Computed values

| Crystal | Space group | Theory | Result |
|---|---|---|---|
| CsMn3O6 | Cm | r2SCAN+U | magnetic moment per atom 0.00 μB per atom |
| MnBeSiO4 | #7 | PBE | cell volume per atom 11.3 Å³/atom |